Computed values

[PBEsol+SOC] CoCu in P-3m1, at 10 GPa: electronic DOS in a window of about ±0.2 eV centered on the Fermi energy = 0.750 states/eV per atom, largest local spin magnetic moment μ_spin = 1.607 Bohr magnetons, maximum magnitude of the site-projected orbital moment = 0.070 Bohr magnetons
[PBEsol] Lu₆TeO₁₂ in R-3, with the lattice vectors of Bi₆TeO₁₂: me* = 0.50 m_0